HSE06 run on monoclinic CsC2N5 in C2/c, (001)-oriented surface, d_slab = 9.0 Å finished: ionization potential (IP) = 7.40 eV
rMS-RPBEl run on AgInSe2 in Pna21, (100) surface, 3.7 Å film finished: ionization potential (IP) = 5.62 eV
r2SCAN run on PbZrF6, (110) film, about 9 Å thick, with H for the outermost F finished: ionization potential (IP) = 6.29 eV
PBEsol run on tetragonal PoGa2Se4 in I4/m, (100)-oriented surface, d_slab = 7.5 Å finished: ionization potential (IP) = 5.52 eV
PBEsol run on monoclinic ordered In0.75Ga0.25P0.25As0.75 in Cm, (010)-oriented surface, d_slab = 8.4 Å finished: ionization potential (IP) = 5.04 eV
HISS run on orthorhombic GaAgS2 in Pna21, (010)-oriented surface, d_slab = 7.9 Å finished: ionization potential (IP) = 7.03 eV
HSE12s run on monoclinic Bi3SbSe6 in P21/m, (010)-oriented surface, d_slab = 6.1 Å (remark: doubtful: the cells may differ in a second way, such as a distortion that only some of them made, so their differences needn't come from the stated change) finished: ionization potential (IP) = 5.57 eV
r2SCAN run on MgLa2VO6 in R-3, (11-20) surface, 11.1 Å film finished: ionization potential (IP) = 4.08 eV
HSE06 run on Ag2CuPS4 in I-4, (100) surface, 13.8 Å film finished: ionization potential (IP) = 6.44 eV
r²SCAN+SOC run on tetragonal W2Ca3N6 in I4/mmm, (101)-oriented surface, d_slab = 3.8 Å finished: ionization potential (IP) = 4.80 eV
sX-LDA run on orthorhombic HgCd2SSe2 in Cmc21, (010)-oriented surface, d_slab = 11.0 Å finished: ionization potential (IP) = 6.35 eV
HSEsol run on cubic RhAsS in P213, (110)-oriented surface, d_slab = 4.1 Å finished: ionization potential (IP) = 5.60 eV
MGGAC run on trigonal HfP2O6F2 in P-3m1, atomically thin sheet, 3-layer stack finished: ionization potential (IP) = 8.71 eV
PBEsol run on rhombohedral ordered Ga0.75Al0.25P0.75Sb0.25 in R3m, (11-20)-oriented surface, d_slab = 7.9 Å finished: ionization potential (IP) = 5.09 eV
LDA run on triclinic H3CdSI3 in P1, atomically thin sheet, 2-layer stack (remark: doubtful) finished: ionization potential (IP) = 5.35 eV
HISS run on Pb2HgS2I2 in C2/m, (010) surface, 8.9 Å film finished: ionization potential (IP) = 6.51 eV